DFT results

NH3* → NH2* + H* on Cp-precovered Mo(321) (2.4 Cp/nm²), 1.67 nm² cell / rev-vdW-DF2 (remark: this method missed its lab check on clean surfaces' barriers; the layer has a lower arrangement that the search missed; any barrier to entering the layer is left out) / transition-state level on the energy profile, with the gas-phase reactant as zero -0.01 eV
the reaction Ru(C2H5)Cp(CO)2* → Ru(C2H5)Cp(CO)* + CO* on Ru(0001) precovered with 7.5 NH per nm², 1.59 nm² cell / RPBE//rev-vdW-DF2 (remark: the layer has a lower arrangement that the search missed) / transition-state level on the energy profile, with the gas-phase reactant as zero 1.28 eV / change in transition-state energy from the clean surface, with both energies relative to the gas 1.57 eV
HCOOH* → COOH* + H* on Cp-precovered Rh(111) (1.9 Cp/nm²), 1.57 nm² cell / rev-vdW-DF2 (remark: this method missed its lab check on clean surfaces' barriers; any barrier to entering the layer is left out) / transition-state level on the energy profile, with the gas-phase reactant as zero -0.25 eV
reaction Ir(acac)(CO)2* → Ir(CH3C(O)CC(CH3)O)(CO)2* + H* on Ir(211) precovered with 1.6 acac per nm², 1.82 nm² cell, acac: acetylacetonate / RPBE//rev-vdW-DF2 (remark: the layer has a lower arrangement that the search missed; the layer rearranges into a higher form than its reference, and a lower one may exist; the search may have missed a lower arrangement of the layer) / transition-state level on the energy profile, with the gas-phase reactant as zero -0.34 eV / change in transition-state energy from the clean surface, with both energies relative to the gas 0.70 eV